| Compound | Space group | System | Method | Remark | ΔV_atom/V_atom [%] |
|---|---|---|---|---|---|
| YbAgBi | P63mc | Pb substituting for Bi, 1 in 12 | r2SCAN meta-GGA | - | -0.138 |
| normal spinel nickel aluminum oxide | - | Sn replacing Al (Sn_{Al}), 1/16 substitution | r2SCAN meta-GGA | doubtful: the cells may be in different spin or electronic states, so their differences needn't come from the stated change | 2.616 |
| ordered BaSe₁.₅S₀.₅ | P1 | Bi replacing Se (Bi_{Se}) (site 2 of 3), 1/18 substitution | r2SCAN meta-GGA | doubtful: the cells may differ in a second way, such as a distortion that only some of them made, so their differences needn't come from the stated change | 0.765 |
| TiCoGe | P31m | Pd substituting for Ge (next to 3 Co and 6 Ti), 1 in 9 | r2SCAN meta-GGA | doubtful: the reference from which the result counts may be unsound | 1.433 |
| ordered Sc₀.₆₂₅Al₀.₃₇₅N | P4mm | Si replacing Al (Si_{Al}) (site 2 of 2), 16.7% Si substitution | r2SCAN meta-GGA | doubtful | 1.684 |
| Fe2Bi5O12 | P-1 | Se substituting for O (site 3 of 4), 1 in 24 | r2SCAN meta-GGA | not the ground state; doubtful: the cells may differ in a second way, such as a distortion that only some of them made, so their differences needn't come from the stated change | 6.756 |
| Pt₅NiP | P4/mmm | Cu replacing Ni (Cu_{Ni}), 1/4 substitution | DFT (PBEsol) | doubtful | 0.324 |
| rhombohedral graphite (C) | R-3m | P substituting for C, 1 in 50 | r2SCAN+rVV10 | doubtful: the k-mesh, or the interpolation on it, may be too coarse | 4.596 |
| alpha-tungsten(VI) oxide | P4/ncc | Au replacing W (Au_{W}), 1/8 substitution | r2SCAN meta-GGA | - | -0.930 |
| CsCl-type VRu | - | Mn replacing vanadium (Mn_{V}), 1/16 substitution | r2SCAN meta-GGA | doubtful: the cells may be in different spin or electronic states, so their differences needn't come from the stated change | 1.000 |
| Ba2LaFeO6 | Fm-3m | Zr substituting for La, 1 in 4 | r2SCAN meta-GGA | doubtful: two programs disagree under PBEsol | -1.971 |
| Mn2CoGe | F-43m | Rh substituting for Co, 1 in 8 | r2SCAN meta-GGA | doubtful: the cells may be in different spin or electronic states, so their differences needn't come from the stated change | -0.875 |